First-principles data

| formula | space group | theory | remark | mixing energy relative to WOF3 and WOCl3 in the Cmcm structure [meV per atom] |
|---|---|---|---|---|
| monoclinic W2O2ClF5 | C2/m | MACE-MPA-0 (machine-learned potential) | doubtful: it includes the strain energy of another functional's geometry | 63.95 |
| monoclinic W2O2Cl3F3 | Pm | MACE-MPA-0 (machine-learned potential) | doubtful: it includes the strain energy of another functional's geometry | -74.11 |